DFT results

AlAs2Ga5P4 (#8) was studied in PBE (remark: doubtful: it includes the strain energy of another functional's geometry), where its formation energy from the elements equals -0.40 eV/atom.
WHfCSi (R3m) was studied in MACE-MPA-0 (machine-learned potential), where its K0 equals 139 GPa.